Crystal, Space group, Case, Method, Remark, Result
orthorhombic magnesium zinc silicide (Mg2ZnSi), "Amm2, #38", "(010) slab, film thickness 5.8 Å", BLYP, -, workfunction 3.7 eV
orthorhombic Fe-Pt compound Fe2Pt3(010), "Fdd2, #43", film thickness 6.5 Å, HSE06 hybrid DFT, doubtful: it includes the strain energy of another functional's geometry, surface formation energy 2.1 J/m^2